## reaction Al(CH₃)₃* → Al(CH₃)₂* + CH₃* on Al/Sc-terminated Al₃Sc(111) precovered with 7.7 Br per nm², supercell area of 1.16 nm²
harmonic transition-state theory on r2SCAN+rVV10//rev-vdW-DF2 results
remark: the same calculation in rev-vdW-DF2 missed its lab check on clean surfaces' barriers; may be too fast, as any rise to the separated fragments isn't counted
log10(kf/s⁻¹) at 200 °C: -7.7
log10(kf/s⁻¹) at 300 °C: -4.7
log10(kf/s⁻¹) at 400 °C: -2.6
log10 of the reactive sticking probability at 300 °C, assuming no blocking by the layer: -16.9

## α-Al₂O₃, O vacancy defect complexed with Hf on the Al site, charge -1, spin 1, about C1 symmetry, nucleus: O with 4 Al at 1.86 to 1.98 Å, 3.23 Å from the atom with the most spin
r2SCAN on HSE06 geometries results
remark: the ground state is unsure
¹⁷O NQCC: 2.34 MHz
atomic spin population (Voronoi partitioning): 0.064 electrons